Simulation summary

Si: silicon with 2 B, 1 F and 1 H added, and 1 Si removed, in charge state −1, structure fab724 was studied in PBEsol, where its energy relative to the initial configuration equals -0.19 eV.